Calculated properties

Calculations on tetragonal Mn2CuGe (manganese copper germanide) (P4/mmm) with r2SCAN meta-GGA yield an energy above competing phases of 48 meV/atom and a states at Fermi level of 0.57 per eV per atom.

Calculations on rhombohedral NaBa2Fe3O7 (sodium barium iron oxide) (R3) with r2SCAN meta-GGA yield a computed band gap of 1.85 eV.

With r2SCAN+rVV10, we obtain for tetragonal Li3MnCN3 (P4/nmm) a density of 2.50 g/cm³, an energy above competing phases of 23 meV/atom and a cohesive energy of 4.50 eV/atom.

With the RPA on formation and cohesion (on PBEsol's orbitals), we obtain for B2 TlY a formation energy by the RPA of -0.45 eV per atom and a cohesive energy by the RPA of 3.53 eV per atom.

Calculations on tetragonal UAsP (P4/nmm) with r2SCAN meta-GGA yield a formation energy of -0.86 eV/atom.

With HSEsol, we obtain for orthorhombic CsAlI4 (cesium aluminum iodide) (Pnma) a formation energy of -1.14 eV/atom.

With a study of an altermagnet's splitting in HSE06 (with r2SCAN+rVV10's k-mesh correction), we obtain for monoclinic KTcF5 (potassium technetium fluoride) (C2/c) a mean altermagnetic splitting in HSE06 of 0.007 eV.

Calculations on Mo3TlSb3 (P63/m) (no spin) with r2SCAN+rVV10 yield a formation energy of 0.13 eV/atom.